| formula | system | method | remark | result |
|---|---|---|---|---|
| Ru(0001), with a quarter layer of O in hcp hollows (2×2) | surface Ru atom (bonded to O and 9 Ru, and to C and Ru of the adsorbate; 1.1 Å below the adsorbate-free surface's top heavy atom; one of 2 alike) beside reacted RuCpEt(CO)2 (split into C7H5O2Ru (on Ru) and C2H5 (on Ru)), coverage 0.99 per nm² | RPBE ΔSCF on r²SCAN+rVV10 geometries | its lab check passed, but had no case like this; other products may be lower | Ru 3d5/2 BE (vs. E_F, one-point calibration to experiment) 280.18 eV; Ru 3d5/2 binding energy shift relative to the substrate peak 0.18 eV |
| SiHMe3 adsorbed on bare Co(0001) | undissociated, 1.19 molecules/nm² | r²SCAN+rVV10 | at best metastable, as a reacted form is lower in r2SCAN+rVV10 | shortest nonbonded H···Co distance between adsorbate H and surface Co 2.49 angstrom |
| (Ta, N)-codoped Pbcn HfO2 with 6.25% of the cations replaced by Ta and 3.12% of the anions by N | zero external stress, random alloy modelled by one Hf30Ta2O62N2 SQS | HSE06 on r²SCAN+rVV10 geometries | not checked against measurements | highest occupied level relative to that of the polar Pca2_1 phase, aligned at the anions 0.01 eV; ΔE_CBM vs polar Pca21 phase (anion alignment) 0.18 eV |
| NH3 adsorbed on Si0.5Ge0.5(100)-(2×1), with one Cl on each dimer atom | coverage 0.82 per nm², intact | RPA+rSE@PBEsol//r²SCAN+rVV10 | not checked against measurements; one random arrangement of the alloy | ΔE_ads (negative means binding) -0.50 eV |
| heavily doped InGaZnO4 (R3m) in which 3.1×10²¹ silicon atoms per cm³ replace 25% of the zinc atoms | Ga/Zn layer-ordered crystal, periodic neutral dopants, pristine r2SCAN cell, no SOC | r²SCAN | not checked against measurements; the Fermi level is uncertain | Fermi level position with respect to the conduction band edge (E_F − E_c) 2.554 eV |
| H2S adsorbed at the bare (010) face of β-Ga2O3 | undissociated, 0.73 molecules/nm² | RPA+rSE@PBEsol//r²SCAN+rVV10 | the surface is metastable, as it has a lower form; at best metastable, as a reacted form is lower in r2SCAN+rVV10 | ΔE_ads (negative means binding) -0.92 eV |
| Si-substituted Pca2₁ ZrO2, 6.25% of cation sites | fully relaxed, one Zr30Si2O64 special quasirandom structure (SQS), single-domain, x_1 along the long axis and x_3 along P, with P referenced to fluorite | LDA | not checked against measurements | piezoelectric tensor element e33 -1.65 C/m²; piezoelectric tensor element e31 -1.15 C/m²; piezoelectric tensor element e32 -1.63 C/m²; piezoelectric tensor element e15 -0.17 C/m²; piezoelectric tensor element e24 0.98 C/m² |
| gas-phase reaction Sb(OEt)3 + NH3 → Sb(NH2)(OEt)2 + EtOH | - | PBE0-D3(BJ) | - | modulus of the imaginary harmonic frequency of the transition structure 280 cm^-1; transition-state N-H bond length (bond being broken) 1.466 angstrom; transition-state Sb-O bond length (bond being broken) 2.235 angstrom; internuclear distance of the partially formed O-H bond in the activated complex 1.073 angstrom; internuclear distance of the partially formed Sb-N bond in the activated complex 2.204 angstrom |